DFT results

Within DFT-HSE06, KRhO2 (space group R-3m) is found to have a calculated Eg (direct) of 3.571 eV. tetragonal NbSiSb (space group P4/nmm, #129) was studied in DFT-PBEsol, where its electron-phonon resistivity at 300 K equals 18.2 μΩ cm. Within SCAN+rVV10, α-Ta2C (space group P-3m1) (+1.6% biaxial strain in the (11-20) plane) is found to have a calculated band gap Eg of 0.00 eV. In experiments on unstrained Ta2C (P-3m1), the band gap is 0 eV (a metal, no gap). Within DFT-r2SCAN, orthorhombic K₂Li₂ZrSe₄ (space group C222, #21) is found to have a mean electronic dielectric constant ε∞ of 3.839 and a static refractive index n(0) averaged over directions of 1.959. Within LMBJ, Ba3Sr4O7 (space group Immm) (-3.6% uniaxial strain along [001]) is found to have a calculated band gap Eg of 4.13 eV. Within DFT-r2SCAN, monoclinic Sn₂Si₃Ge₃ (space group Pm, #6) is found to have a V/N of 24.4 Å3/atom. CaAlF6 (space group Fm-3m) (-0.75% uniaxial strain along [111]) was studied in PET-MAD-S 1.6 (machine-learned potential), where its strain energy Es equals 0.057 meV/atom and its uniaxial stress σ (positive in tension) equals -0.158 GPa. trigonal Ba₂H₃Cl (space group P3̄m1, #164) was studied in DFT-r2SCAN, where its minimum optical phonon frequency ω_min at the Γ point (imaginary modes negative) equals 70.93 cm⁻¹, its mean electronic dielectric constant ε∞ equals 3.828, its static refractive index n(0) averaged over directions equals 1.956 and its birefringence (ne − no) equals -0.123.